First-principles data

With r²SCAN, we obtain for SnFeGe (Ima2) (spins ferromagnetic) an electronic DOS in a window of about ±0.4 eV centered on the Fermi energy of 0.432 states/eV per atom, a spin polarisation in the vicinity of the Fermi level of -13.67 % and a largest local magnetic moment (spin contribution) of 2.032 μB.
Calculations on cubic La1 Ru4 Sb12 (Im-3) with GGA-PBEsol (remark: doubtful) yield an electronic DOS in a window of about ±0.4 eV centered on the Fermi energy of 0.298 states/eV per atom.
With PW91, we obtain for defect pyrochlore CsW2O6 an electronic DOS in a window of about ±0.4 eV centered on the Fermi energy of 0.503 states/eV per atom.
With LDA, we obtain for monoclinic ordered W0.25Mo0.75Te2 (Pm) an electronic DOS in a window of about ±0.4 eV centered on the Fermi energy of 0.360 states/eV per atom.
Calculations on monoclinic C1 Cr1 N1 Ti1 (Cm) ((001) plane strained biaxially by +2.4%) with LDA yield an electronic DOS in a window of about ±0.4 eV centered on the Fermi energy of 0.432 states/eV per atom and a largest local magnetic moment (spin contribution) of 1.733 μB.
With GGA-PBE, we obtain for trigonal C4 Ta3 W3 (P3m1) an electronic DOS in a window of about ±0.4 eV centered on the Fermi energy of 0.416 states/eV per atom.
Calculations on tetragonal Co1 Hf2 Mn1 (P4/mmm) (ordered P4/mmm structure with 33% unlike-atom pairs) with GGA-PBEsol yield an electronic DOS in a window of about ±0.4 eV centered on the Fermi energy of 0.685 states/eV per atom.
Calculations on monoclinic S2 Se6 Ta1 W3 (Pm) with LDA yield an electronic DOS in a window of about ±0.4 eV centered on the Fermi energy of 0.259 states/eV per atom.
With GGA-PBE, we obtain for tetragonal Hf1 O4 V1 (P-421m) (ferromagnetic) an electronic DOS in a window of about ±0.4 eV centered on the Fermi energy of 0.354 states/eV per atom, a spin polarisation in the vicinity of the Fermi level of 97.51 % and a largest local magnetic moment (spin contribution) of 0.805 μB.
With MS2, we obtain for orthorhombic Al3 As2 Ga3 N4 (Pmm2) an electronic DOS in a window of about ±0.4 eV centered on the Fermi energy of 0.103 states/eV per atom.
With BLYP+SOC, we obtain for trigonal C1 Pb1 Si1 Sn1 (P3m1) an electronic DOS in a window of about ±0.4 eV centered on the Fermi energy of 0.346 states/eV per atom.
Calculations on rhombohedral Co7 Mo3 Ti3 (R3m) ((11-20) plane strained biaxially by +1.5%) with GGA-PBEsol yield an electronic DOS in a window of about ±0.4 eV centered on the Fermi energy of 1.397 states/eV per atom, a strain-induced change in total energy of 7.642 meV/atom and a mean in-plane stress σ_∥ (positive = tensile) of 6.395 GPa.
Calculations on monoclinic Hf1 Mo1 Te4 (Pm) (at the lattice parameters of WMoTe4) with rVV10 yield an electronic DOS in a window of about ±0.4 eV centered on the Fermi energy of 0.399 states/eV per atom.
With rev-vdW-DF2, we obtain for FeNiSSe (Pmm2) (+2% biaxial strain in the (001) plane, other dimensions held) an electronic DOS in a window of about ±0.4 eV centered on the Fermi energy of 0.743 states/eV per atom, a largest local magnetic moment (spin contribution) of 2.058 μB, a strain-induced change in total energy of 5.075 meV/atom and a mean in-plane stress σ_∥ (positive = tensile) of 2.418 GPa.
In experiments on Fe1 S1 (hexagonal), the ordered moment is 4 μB (for Fe, neutron diffraction). With rev-vdW-DF2, we obtain for hexagonal Fe1 S1 (P-62c) an electronic DOS in a window of about ±0.4 eV centered on the Fermi energy of 1.025 states/eV per atom, a spin polarisation in the vicinity of the Fermi level of -26.15 %, a largest local magnetic moment (spin contribution) of 0.664 μB and an energy relative to the P63/mmc phase of -10.81 meV/atom.
Calculations on orthorhombic Co1 Fe1 Ni2 (Pmm2) (ε_biax = +2.4% in the (010) plane, all other strains zero) with GGA-PBEsol yield an electronic DOS in a window of about ±0.4 eV centered on the Fermi energy of 0.877 states/eV per atom, a spin polarisation in the vicinity of the Fermi level of -53.73 %, a largest local magnetic moment (spin contribution) of 2.809 μB and a mean in-plane stress σ_∥ (positive = tensile) of 10.49 GPa.
With LAK, we obtain for HfMo2TiO8 (Pm) (at 8 GPa) an electronic DOS in a window of about ±0.4 eV centered on the Fermi energy of 0.369 states/eV per atom.
Calculations on Co3Ni3Sn4TeS3 (Cm) (-1.6% uniaxial strain along [010]) with GGA-PBEsol yield an electronic DOS in a window of about ±0.4 eV centered on the Fermi energy of 0.650 states/eV per atom, a strain-induced change in total energy of 1.526 meV/atom and a stress along the uniaxial loading direction (positive for tension) of -1.991 GPa.
With r²SCAN, we obtain for Hf4AlN3 (P63/mmc) (+0.5% biaxial strain in the (0001) plane) an electronic DOS in a window of about ±0.4 eV centered on the Fermi energy of 0.230 states/eV per atom.
With rSCAN, we obtain for cubic As1 Au6 O8 P1 (P23) (at the lattice parameters of Ag6AsPO8) (remark: doubtful) an electronic DOS in a window of about ±0.4 eV centered on the Fermi energy of 0.225 states/eV per atom.
Calculations on tetragonal Al1 O4 V2 (I41/amd) with GGA-PBE (remark: doubtful) yield an electronic DOS in a window of about ±0.4 eV centered on the Fermi energy of 0.371 states/eV per atom.
Calculations on rhombohedral Co1 Ni2 Ru1 Si8 (R3m) (under +1.5% shear between [1-100] and [0001]) with GGA-PBE yield an electronic DOS in a window of about ±0.4 eV centered on the Fermi energy of 0.279 states/eV per atom.
With r²SCAN, we obtain for monoclinic C2 N5 Ti7 (C2/m) (ordered C2/m structure with 52% unlike-atom pairs) an electronic DOS in a window of about ±0.4 eV centered on the Fermi energy of 0.336 states/eV per atom.
With PBE+D3(BJ), we obtain for simple cubic Bi (Pm-3m) (remark: doubtful) an electronic DOS in a window of about ±0.4 eV centered on the Fermi energy of 0.638 states/eV per atom.